Formula	Space group	Functional	Result
Ag2PbCl4	C2/m	DFT-HSE06	computed band gap 3.92 eV
Tc6PdPt	P-6m2	DFT-r2SCAN	unscreened plasma energy of free electrons 5.44 eV; least unscreened plasma energy over polarisations 5.02 eV; lowest plasmon 11.44 eV; sunlight absorbed by an opaque piece 34 %; daylight through a 10 nm film 7 %; width of hyperbolic range 0.00 eV
Ba4AlIr2O10	Cmc2_1	DFT-r2SCAN	mean Bader basin volume (Ba) 22.6 Å³; mean Bader basin volume (Al) 3.4 Å³; mean Bader basin volume (Ir) 11.3 Å³; mean Bader basin volume (O) 13.2 Å³
YCl3	P-31c	r²SCAN+rVV10 shifted to the HSE06 gap	onset of direct absorption at 1 per μm 6.28 eV; computed onset above band gap 0.24 eV; onset of direct absorption at 10 per μm 6.42 eV; direct absorption at 589 nm 0.00 per μm; efficiency of an ideal solar cell 0.5 μm thick by direct absorption 0.0 %